DFT results

Compound & Space group & Case & Method & Remark & Result \\
\hline
Sc2ZrN3 & Immm & - & HSE & - & electronic DOS in a window of about ±0.2 eV centered on the Fermi energy 0.157 states/eV per atom; shear modulus (VRH average) 181.0 GPa; Hill-averaged Young's modulus 432.7 GPa; Poisson's ratio from the Hill-averaged bulk and shear moduli 0.195; longitudinal sound speed in the polycrystalline material 9.418 km/s; shear sound speed (polycrystalline) 5.795 km/s \\
CaInSeS & R3m & on the lattice of CaYSeS & WC & - & electronic DOS in a window of about ±0.2 eV centered on the Fermi energy 0.735 states/eV per atom; mean magnitude of the group velocity on the Fermi surface 2.293 10⁵ m/s \\
BaAgZn2Ga & Imm2 & - & HSE & - & electronic DOS in a window of about ±0.2 eV centered on the Fermi energy 0.364 states/eV per atom; shear modulus (VRH average) 18.51 GPa; Hill-averaged Young's modulus 48.94 GPa; Poisson's ratio from the Hill-averaged bulk and shear moduli 0.322; longitudinal sound speed in the polycrystalline material 3.331 km/s; shear sound speed (polycrystalline) 1.708 km/s \\
MgAuIn & F-43m & - & HSE & - & electronic DOS in a window of about ±0.2 eV centered on the Fermi energy 0.324 states/eV per atom; mean magnitude of the group velocity on the Fermi surface 13.10 10⁵ m/s \\
SrHgSn & P6_3mc & - & r²SCAN+rVV10+SOC & - & electronic DOS in a window of about ±0.2 eV centered on the Fermi energy 0.104 states/eV per atom \\
ScNb2B4 & Immm & - & GGA-PBEsol & - & electronic DOS in a window of about ±0.2 eV centered on the Fermi energy 0.228 states/eV per atom; shear modulus (VRH average) 216.6 GPa; Hill-averaged Young's modulus 503.7 GPa; Poisson's ratio from the Hill-averaged bulk and shear moduli 0.163; longitudinal sound speed in the polycrystalline material 9.338 km/s; shear sound speed (polycrystalline) 5.925 km/s \\
Y2Sc2Ge2N & I4/mmm & - & HISS & - & electronic DOS in a window of about ±0.2 eV centered on the Fermi energy 0.519 states/eV per atom \\
CaPtAgGe2 & F222 & on the lattice of SrPtAgGe2 & PBEsol+U & - & electronic DOS in a window of about ±0.2 eV centered on the Fermi energy 0.469 states/eV per atom \\
Zr2MoPd & P4/mmm & - & BEEF-vdW & - & electronic DOS in a window of about ±0.2 eV centered on the Fermi energy 0.659 states/eV per atom; mean magnitude of the group velocity on the Fermi surface 3.692 10⁵ m/s; shear modulus (VRH average) 48.54 GPa; Hill-averaged Young's modulus 130.5 GPa; second-order elastic constant C11 229.3 GPa; second-order elastic constant C12 104.7 GPa \\
ZrTaRu2 & Fm-3m & - & r²SCAN & - & electronic DOS in a window of about ±0.2 eV centered on the Fermi energy 0.809 states/eV per atom; mean magnitude of the group velocity on the Fermi surface 4.078 10⁵ m/s; directionally averaged bare plasma frequency 5.125 eV; (ρλ)_avg over directions 10.09 10⁻¹⁶ Ω m² \\
MgNb2Ti & P4/mmm & - & HSE & doubtful & electronic DOS in a window of about ±0.2 eV centered on the Fermi energy 0.728 states/eV per atom; mean magnitude of the group velocity on the Fermi surface 2.812 10⁵ m/s \\
ScNiCu & Imma & - & r²SCAN+rVV10 & - & electronic DOS in a window of about ±0.2 eV centered on the Fermi energy 0.561 states/eV per atom \\